First-principles data

* adsorbed Mo(CO)6 on Si-terminated tetragonal MoSi2(112): optB88-vdW//rev-vdW-DF2 (remark: the same calculation in rev-vdW-DF2 missed its lab check on binding energies; some starts fell apart, so it may be short-lived) harmonic Gibbs free energy of adsorption at 10 Pa and 200 °C 0.77 eV, harmonic Gibbs free energy of adsorption at 10 Pa and 300 °C 1.06 eV, harmonic Gibbs free energy of adsorption at 10 Pa and 400 °C 1.35 eV
* non-crystalline In–Ga–Zn oxide with [In]:[Ga]:[Zn] = 1:1:2, O atom (bonded to 2 Ga and 1 Zn; 2.84 Å from the defect) at an O vacancy holding one H (charge +1; as H on metal; the missing O was bonded to 2 Ga and 1 Zn; nearest metals Ga at 1.8 Å, Ga at 2.1 Å, Ga at 3.2 Å, Zn at 3.4 Å and Zn at 3.4 Å): LAK on r2SCAN geometries (remark: such values missed their lab check; a learned potential made the glass; includes a lasting rearrangement of the glass) ¹⁷O QCC (C_Q) -5.30 MHz
* CH3C(C)O* → CH2C(C)O* + H* on Mo(321): harmonic transition-state theory on optB88-vdW//rev-vdW-DF2 (remark: the same calculation in rev-vdW-DF2 missed its lab check on barriers) log10 of the forward rate constant in s⁻¹ at 200 °C 7.0, log10 of the forward rate constant in s⁻¹ at 300 °C 8.0, log10 of the forward rate constant in s⁻¹ at 400 °C 8.7, lg(k_rev/s⁻¹) at 300 °C, site-normalised, unit coverages 6.2
* IrCl3 adsorbed on Si-terminated IrSi(011) (axes b < a < c): optB88-vdW//rev-vdW-DF2 (remark: the same calculation in rev-vdW-DF2 missed its lab check; a bond is so stretched that an adsorbate may be little more than its pieces; some starts fell apart, so it may be short-lived) binding energy to the surface (negative if bound) -4.71 eV, E_f [reference phases: Ir(s), HCl(g), H2(g)] -1.65 eV
* P21/c ZrO2 with 6.25% of the cations replaced by Ga and 6.25% by Ta, stress-free, one quasi-random Zr28Ga2Ta2O64 cell: r2SCAN+rVV10 (remark: not checked against measurements) polycrystalline bulk modulus in the Hill approximation 181 GPa, Hill average of the shear modulus, μH 84 GPa
* H-Si(100)(2×1) with one Si-H bond on each dimer atom, recoil ejection of H from the surface, kick 25° from the outward normal at a random open azimuth to the H atom, which has 1 H-Si bond to the surface and is outermost, 1.18 nm² cell at 0 K: r2SCAN+rVV10 on r2SCAN geometries (remark: the same calculation in r2SCAN missed its lab check on differences between elements' cohesive energies) rigid dissociation energy for loss of neutral H (no atoms relaxed) 3.52 eV
* wurtzite GaN co-doped with Mg (33.3% of cation sites) and Nb (16.7% of cation sites), stress-free, one quasi-random Ga24Mg16Nb8N48 cell, lowest unconstrained path found for polarization reversal in 48 formula units: LDA (remark: not checked against measurements) ferroelectric switching barrier 56.9 meV per formula unit
* copper (100) surface, bare before adsorption, with 7.9 × 10¹⁴ H atoms/cm² adsorbed, reaction 1/2 H2(g) → H(surface), 1.01 nm² cell: r2SCAN+rVV10 (remark: this method missed its lab check; a rebuilt layer, which a real surface needn't reach) average ΔE of reaction over the coverage range from zero to the present coverage -0.26 eV, interval-averaged reaction energy (coverage from 3.9/nm² to the current coverage) -0.26 eV